r²SCAN run on TaNi2 on top of AlN(000-1) finished: energy per unit interface area = 2.36 J m-2
HSE run on W_Ni at the NiSi(010)/Si(001) interface, 1.69×10¹⁴ cm⁻² (remark: an idealized interface; the same calculation in r2SCAN failed its lab check) finished: ΦBn = 0.76 eV, ΦBp = 0.39 eV
HSE06+SOC run on GaP/AlP on GaP(001) finished: electron barrier from GaP into AlP = -0.613 eV, hole barrier from GaP into AlP = 0.599 eV, calculated bandgap of GaP = 2.218 eV, calculated bandgap of AlP = 2.204 eV; vs measured: the interface of AlP with GaP (zincblende): valence band offset = 0.55 eV (GaP's edge is the higher)
r2SCAN+rVV10 run on Ca(111)/Ti-terminated Ti2AlN(0001) stack finished: work of interfacial separation per unit area = 2.34 J m-2, W_adh (upper limit 2 × metal surface energy) = 1.12 J m-2, wetting angle = 0 degrees, interfacial separation = 2.85 Å